Simulation summary

reaction CoCp(CO)2* → CoCp(CO)* + CO* on Co/Si-terminated CoSi(100) precovered with 2.6 N(CH3)2 per nm², 1.56 nm² cell
functional: harmonic transition-state theory on RPBE//rev-vdW-DF2
remark: an adsorbed state may be short-lived; no saddle, as the path falls straight to the products; may be too fast, as any rise to the separated fragments isn't counted; the reactant is unbound in this method, so this means little
log10 of the forward rate constant in s⁻¹ at 200 °C: 6.7
log10 of the forward rate constant in s⁻¹ at 300 °C: 7.9
log10 of the forward rate constant in s⁻¹ at 400 °C: 8.7